With r²SCAN on r²SCAN+rVV10 geometries, we obtain for an F atom (bonded to Hf of the surface; accepting an H bond from N; one of 2 alike) of reacted XeF2 (split into Xe (with no bond to the surface) and 2 × F (on Hf)) on aminated (001) surface of monoclinic HfO2 with 3.8 bridging NH2 and 3.8 bridging OH groups per nm² (adsorbate coverage of 0.95 per nm²) (remark: the surface is metastable, as it has a lower form; other products may be lower) a Bader atomic charge q(F) in the electronic ground state of -0.76 e, a final-state Bader charge of F, including the core-hole charge of -0.01 e, a change in adsorbate Bader electron population from the ground state to the core-hole state (overestimates electron transfer) of 0.22 and a spread of initial-state F 1s binding-energy shifts over like sites (maximum minus minimum) of 0.17 eV.